Calculated properties

Crystal & Symmetry & Method & Electronic DOS in a window of about ±0.4 eV centered on the Fermi energy [states/eV per atom] \\
\hline
Zr$_3$NbO & Pm$\bar{3}$m, #221 & MGGAC & 0.699 \\